Calculated properties

1. layered hexagonal AlN co-doped with 12.5 cat% Zn and 4.17 cat% W, held flat, stress-free, one quasi-random Al40Zn6W2N48 cell: PBEsol (remark: not checked against measurements) a-axis length 3.322 Å, c-axis length 4.247 Å
2. Ruddlesden-Popper Sr4Zr3O10, (001) film at 0% biaxial strain, space group P21/c, the ideal Ruddlesden-Popper cell's axes a ≤ b: PBEsol (remark: not checked against measurements; the Ruddlesden-Popper cell can't hold tilts that may lower it) unit-cell dimension a 4.100 Å, unit cell parameter b 4.100 Å, cell length c 28.963 Å, cell volume per formula unit 243.45 Å3, average cation–anion–cation bond angle between linked octahedra 156.2 degrees, greatest deviation of any interaxial angle from 90° 0.3 degrees
3. zinc blende GaN with Be on 12.5% of the cation sites and Ti on 12.5% of the cation sites, stress-free, one quasi-random Ga36Be6Ti6N48 cell: r²SCAN+rVV10 (remark: not checked against measurements) a-axis length 4.442 Å
4. layered hexagonal AlN co-doped with 8.33 cat% Mg and 8.33 cat% Hf, held flat, clamped to the wurtzite phase's (0001) plane at -1% biaxial strain, one quasi-random Al40Mg4Hf4N48 cell: LDA (remark: not checked against measurements) a-axis length 3.123 Å, c-axis length 4.466 Å
5. perovskite CaTiO₃ supercell of 8 formula units with 1 Ti replaced by W and 1 Ca removed, lowest arrangement found, stress-free, space group P1, pseudocubic axes a ≤ b ≤ c: r²SCAN+rVV10 (remark: not checked against measurements) unit-cell dimension a 3.809 Å, unit cell parameter b 3.809 Å, cell length c 3.814 Å, cell volume per formula unit 55.33 Å3
6. TiO₂:Gd,Ta (rutile, 1 Gd_Ti + 1 Ta_Ti in 16 f.u.), lowest arrangement found, stress-free, space group Cm, the ideal rutile cell's axes a ≤ b: LDA (remark: not checked against measurements; the rutile cell can't hold a distortion that may lower it) unit-cell dimension a 4.584 Å, unit cell parameter b 4.584 Å, cell length c 2.969 Å, cell volume per formula unit 31.19 Å3, greatest deviation of any interaxial angle from 90° 0.4 degrees
7. polar orthorhombic HfO₂ (space group Pca2_1) with 6.25% of the cations replaced by Y and 3.12% by W, stress-free, one quasi-random Hf29Y2WO64 cell: PBEsol (remark: not checked against measurements) a-axis length 5.240 Å, b-axis lattice parameter 5.033 Å, c-axis length 5.057 Å
8. lithium and yttrium co-doped ZnO, rocksalt phase, at 25% and 25% of the cation sites, respectively, stress-free, one quasi-random Zn24Li12Y12O48 cell: r²SCAN (remark: not checked against measurements) a-axis length 4.436 Å
9. wurtzite ZnO with Na on 16.7% of the cation sites and In on 16.7% of the cation sites, stress-free, one quasi-random Zn32Na8In8O48 cell: r²SCAN+rVV10 (remark: not checked against measurements) a-axis length 3.346 Å, c-axis length 5.259 Å
10. Y-doped rock-salt MgO with 2 Mg vacancies (4 Y for Mg in 16 formula units), lowest arrangement found, stress-free, space group C2, pseudocubic axes a ≤ b ≤ c: r²SCAN+rVV10 (remark: not checked against measurements) unit-cell dimension a 4.291 Å, unit cell parameter b 4.458 Å, cell length c 4.458 Å, cell volume per formula unit 21.30 Å3, greatest deviation of any interaxial angle from 90° 1.4 degrees
11. halite-type ZnO with cobalt replacing 8.33% of the host cations, stress-free, one quasi-random Zn44Co4O48 cell: r²SCAN (remark: not checked against measurements) a-axis length 4.265 Å
12. layered hexagonal (held flat) AlN with Y on 8.33% of the cation sites, clamped to the wurtzite phase's (0001) plane at -1% biaxial strain, one quasi-random Al44Y4N48 cell: LDA (remark: not checked against measurements) a-axis length 3.118 Å, c-axis length 4.511 Å
13. layered hexagonal (held flat) AlN with Ca on 8.33% of the cation sites and Ti on 8.33% of the cation sites, clamped to the wurtzite phase's (0001) plane at -2% biaxial strain, one quasi-random Al40Ca4Ti4N48 cell: PBEsol (remark: not checked against measurements) a-axis length 3.123 Å, c-axis length 4.572 Å
14. zinc blende AlN with Ca on 12.5% of the cation sites and compensating vacancies on 4.17% of the N sites, stress-free, one quasi-random Al42Ca6N46 cell: r²SCAN+rVV10 (remark: not checked against measurements) a-axis length 4.466 Å
15. polar orthorhombic HfO₂ (space group Pca2_1) with 6.25% of the cations replaced by Y and 6.25% by V, stress-free, one quasi-random Hf28Y2V2O64 cell: r²SCAN (remark: not checked against measurements) a-axis length 5.301 Å, b-axis lattice parameter 5.033 Å, c-axis length 5.072 Å
16. layered hexagonal (held flat) GaN with Mg on 16.7% of the cation sites and Hf on 16.7% of the cation sites, clamped to the wurtzite phase's (0001) plane at +2% biaxial strain, one quasi-random Ga32Mg8Hf8N48 cell: LDA (remark: not checked against measurements) a-axis length 3.317 Å, c-axis length 4.685 Å
17. rutile TiO₂ with 1 Ti replaced by Gd and 1 interstitial hydrogen in a supercell of 16 formula units, lowest arrangement found, stress-free, space group P1, the ideal rutile cell's axes a ≤ b: r²SCAN+rVV10 (remark: not checked against measurements; the rutile cell can't hold a distortion that may lower it) unit-cell dimension a 4.585 Å, unit cell parameter b 4.660 Å, cell length c 2.998 Å, cell volume per formula unit 32.02 Å3, greatest deviation of any interaxial angle from 90° 0.9 degrees
18. rock salt AlN with Nd on 4.17% of the cation sites, stress-free, one quasi-random Al46Nd2N48 cell: r²SCAN (remark: not checked against measurements) a-axis length 4.111 Å
19. layered hexagonal ZnO co-doped with 16.7 cat% Li and 16.7 cat% Sc, held flat, stress-free, one quasi-random Zn32Li8Sc8O48 cell: LDA (remark: not checked against measurements) a-axis length 3.413 Å, c-axis length 4.349 Å
20. cubic W (space group Pm3̄n, #223), A15 structure: RPBE unit cell dimension a 5.098 Å [lab value: a = 5.04 Å (β, cubic)]
21. o-Hf₀.₅Zr₀.₅O₂ (Pca2₁, polar) with 3.12% of O sites vacant and uncompensated, (001) film at -2% biaxial strain, one quasi-random Hf16Zr16O62 cell: PBEsol (remark: not checked against measurements) a-axis length 5.134 Å, b-axis lattice parameter 4.935 Å, c-axis length 5.110 Å
22. wurtzite ZnO alloyed with Ca at 50% of the cation sites, stress-free, one quasi-random Zn24Ca24O48 cell: HSE06 (remark: not checked against measurements) a-axis length 3.599 Å, c-axis length 5.078 Å
23. zb-Zn₀.₆₇Mg₀.₃₃O with 4.17% of the cations replaced by Li and 2.08% of the O sites left vacant for charge compensation, stress-free, one quasi-random Zn30Mg16Li2O47 cell: r²SCAN+rVV10 (remark: not checked against measurements) a-axis length 4.546 Å
24. Li/Hf co-doped zinc-blende AlN (2.08% Li and 4.17% Hf, as fractions of cation sites), stress-free, one quasi-random Al45Hf2LiN48 cell: r²SCAN+rVV10 (remark: not checked against measurements) a-axis length 4.394 Å